Calculated properties

La6As5Te (C2/m) by r2SCAN+rVV10 => B0 70 GPa
MgSc3N (Pm-3m) by r²SCAN => B0 96 GPa
CdAg2GeTe3Se (Cm) by r2SCAN+rVV10 => B0 45 GPa
AuBe5-type Ni5U by r²SCAN => B0 189 GPa
Sn3VNb12 (Pmmm) by r²SCAN => B0 171 GPa
In6Zn3Sr2 (P-62m) by r²SCAN => B0 48 GPa
NbCoNiZn (F-43m) by r²SCAN => B0 190 GPa
CsMgBr3 (P63/mmc) by r2SCAN+rVV10 => B0 18 GPa
Nb2PdSn (Immm) by r²SCAN => B0 174 GPa
Fe2P2O7 (P21/c) by r2SCAN+U => B0 104 GPa
Au2NiSc3 (P4/mmm) by r²SCAN => B0 116 GPa
AlMn3Ta2 (P6_3/mmc) by r²SCAN => B0 137 GPa